First-principles data

At the hybrid DFT (HSE06) level, LaPd2SbP in P4/nmm shows a DOS within ~0.4 eV of E_F of 0.281 states/eV per atom.
At the DFT (PBEsol) level, Ti4CrMoCo2 in P4/mmm, No. 123 ((1,1) superlattice) shows a mean atomic volume of 13.5 A^3/atom.
According to PET-OMat-S (machine-learned potential), Nb3TaTiMo2 in R-3m (2 + 2 superlattice) has an elastic stiffness c44 of 47.56 GPa, a ν_VRH of 0.415, a polycrystalline longitudinal sound velocity of 4.814 km s⁻¹, an isotropic aggregate V_S of 1.833 km s⁻¹ and an elastic-constant Debye temperature T_D of 239.4 K.
According to DFT (PBEsol), Nb2C in P-3m1, No. 164 has a DOS within ~0.4 eV of E_F of 0.521 states/eV per atom.